monoclinic Ag$_{5}$Al$_{7}$ (Pm), neutral $\mathrm{V_{Al}}$ center (site 1 of 5), 24-atom cell by DFT-PBEsol -> density of states within about 0.4 eV of the Fermi level 0.312 states/eV per atom
hexagonal LaPt$_{4}$Zn$_{6}$ (P-6m2), $\mathrm{Ag_{Zn}}$ center (11-fold site), 1 in 18 by HISS -> density of states within about 0.4 eV of the Fermi level 0.307 states/eV per atom
Heusler MnCo$_{2}$Sn, $\mathrm{Pd_{Mn}}$ center, 1 in 8 by DFT-PBEsol -> density of states within about 0.4 eV of the Fermi level 0.502 states/eV per atom, spin polarisation near the Fermi level 16.15 %, net spin moment of the cell 38.78 μB, largest spin moment on one atom 3.197 μB
orthorhombic Sr$_{3}$Pd$_{4}$Sb$_{4}$ (Immm), neutral $\mathrm{Sr_{i}}$ center, 33-atom cell by DFT-PBEsol -> density of states within about 0.4 eV of the Fermi level 0.445 states/eV per atom
orthorhombic PtAuAg$_{2}$ (Pmm2), $\mathrm{Cu_{Ag}}$ center (next to 6 Ag, 4 Au and 2 Pt), 1 in 16 by hybrid DFT (HSE06) -> density of states within about 0.4 eV of the Fermi level 0.266 states/eV per atom
hexagonal PdCu$_{2}$Sn$_{2}$ (P-6m2), $\mathrm{Pt_{Pd}}$ center, 1 in 6 by rev-vdW-DF2 -> density of states within about 0.4 eV of the Fermi level 0.319 states/eV per atom
MgFe6P4 (P-6m2), Zn substituting for Fe (11-fold site), 16.7% Zn by DFT (r2SCAN) (remark: doubtful) -> density of states within about 0.4 eV of the Fermi level 0.463 states/eV per atom, spin polarisation near the Fermi level -34.28 %, net spin moment of the cell 3.416 μB, largest spin moment on one atom 1.532 μB
rhombohedral Mg$_{2}$PtGaO$_{6}$ (R3) by r²SCAN+D3(BJ) -> density of states within about 0.4 eV of the Fermi level 0.436 states/eV per atom
orthorhombic Fe$_{14}$CoNi (Cmmm) by DFT-PBEsol -> density of states within about 0.4 eV of the Fermi level 0.962 states/eV per atom, spin polarisation near the Fermi level 7.10 %, largest spin moment on one atom 2.558 μB
monoclinic CuTi$_{2}$Si$_{2}$ (C2/m) by DFT (r2SCAN) -> density of states within about 0.4 eV of the Fermi level 0.530 states/eV per atom
Sr3Au2SnPb3 (Cm) by SOGGA -> density of states within about 0.4 eV of the Fermi level 0.418 states/eV per atom, energy of mixing from Sr3Au2Sn4 and Sr3Au2Pb4 in the C2/m structure 7.716 meV/atom
orthorhombic Ba$_{2}$MgZn$_{3}$Ga$_{4}$ (C222), $\mathrm{Co_{Zn}}$ center (5-fold site), 1 in 9 by DFT (r2SCAN) -> density of states within about 0.4 eV of the Fermi level 0.553 states/eV per atom
tetragonal MnIrPtGa (I-4m2), neutral $\mathrm{V_{Ga}}$ center, 32-atom cell by r²SCAN+rVV10 -> density of states within about 0.4 eV of the Fermi level 0.354 states/eV per atom, net spin moment of the cell 0.036 μB, largest spin moment on one atom 3.964 μB
tetragonal K$_{2}$AuBr$_{4}$ (P4/mmm) by hybrid DFT (HSE06) -> density of states within about 0.4 eV of the Fermi level 0.291 states/eV per atom
tetragonal NiZrP$_{2}$ (P4/nmm), $\mathrm{Sb_{P}}$ center (8-fold site), 1 in 16 by DFT-PBEsol -> density of states within about 0.4 eV of the Fermi level 0.491 states/eV per atom
monoclinic IrNiSe$_{4}$ (C2/m) by r²SCAN+rVV10 -> density of states within about 0.4 eV of the Fermi level 0.416 states/eV per atom
tetragonal MgAuSb (I-4m2), $\mathrm{Sn_{Sb}}$ center, under -2% of biaxial strain in the (001) plane, 12.5% Sn by hybrid DFT (HSE06) -> density of states within about 0.4 eV of the Fermi level 0.095 states/eV per atom
Au4Ag (I4/mmm) by hybrid DFT (HSE06) -> density of states within about 0.4 eV of the Fermi level 0.215 states/eV per atom
orthorhombic BaMg$_{5}$Al$_{2}$ (Immm) by SOGGA -> density of states within about 0.4 eV of the Fermi level 0.436 states/eV per atom
Cr$_{2}$GaC MAX phase, $\mathrm{Li_{Ga}}$ center, 1 in 8 by HSE12s -> density of states within about 0.4 eV of the Fermi level 0.250 states/eV per atom
monoclinic Pt$_{2}$Ni$_{6}$Ge$_{3}$Si$_{5}$ (Pm) by hybrid DFT (HSE06) -> density of states within about 0.4 eV of the Fermi level 0.237 states/eV per atom
BaCu2P2 (P4/nmm), neutral H interstitial, 30-atom cell by r²SCAN+SOC -> density of states within about 0.4 eV of the Fermi level 0.302 states/eV per atom
trigonal Cr$_{2}$Se$_{3}$ (P-31c), $\mathrm{Pt_{Cr}}$ center (site 2 of 3), 1 in 16 by DFT (r2SCAN) -> density of states within about 0.4 eV of the Fermi level 0.199 states/eV per atom, spin polarisation near the Fermi level 56.98 %, net spin moment of the cell 45.97 μB, largest spin moment on one atom 3.185 μB
cubic LaYGaAl (F-43m), neutral $\mathrm{V_{Al}}$ center, 32-atom cell by DFT-PBEsol -> density of states within about 0.4 eV of the Fermi level 0.608 states/eV per atom
orthorhombic ordered Si$_{0.5}$Ge$_{0.125}$Sn$_{0.375}$ (Pmm2), $\mathrm{Co_{Si}}$ center (site 3 of 3), 1 in 16 by DFT (LDA) -> density of states within about 0.4 eV of the Fermi level 0.202 states/eV per atom
cubic HfTiMoCo (F-43m), neutral $\mathrm{V_{Ti}}$ center, 32-atom cell by DFT (r2SCAN) (remark: doubtful: the cells may be in different spin or electronic states, so their differences needn't come from the stated change) -> density of states within about 0.4 eV of the Fermi level 0.834 states/eV per atom, net spin moment of the cell 2.393 μB
cubic CaCu$_{6}$O$_{8}$ (Fm-3m), neutral $\mathrm{H_{i}}$ center, 30-atom cell by TASK -> density of states within about 0.4 eV of the Fermi level 0.428 states/eV per atom
rhombohedral BaTi$_{4}$S$_{8}$ (R-3m) by DFT (r2SCAN) -> density of states within about 0.4 eV of the Fermi level 0.535 states/eV per atom
Ta4V5WC5 (P3m1), Zr substituting for Ta (site 2 of 4), 8.33% Zr by DFT (r2SCAN) -> density of states within about 0.4 eV of the Fermi level 0.444 states/eV per atom
tetragonal NiSi$_{2}$ (I4/mmm), $\mathrm{Mn_{Ni}}$ center, under -0.75% of biaxial strain in the (001) plane, 1 in 8 by DFT (LDA) -> density of states within about 0.4 eV of the Fermi level 0.236 states/eV per atom
hexagonal V$_{2}$MoB$_{6}$ (P6/mmm), $\mathrm{Ti_{V}}$ center, 1 in 6 by hybrid DFT (HSE06) -> density of states within about 0.4 eV of the Fermi level 0.289 states/eV per atom
face-centered cubic Pt by mBEEF -> density of states within about 0.4 eV of the Fermi level 1.417 states/eV per atom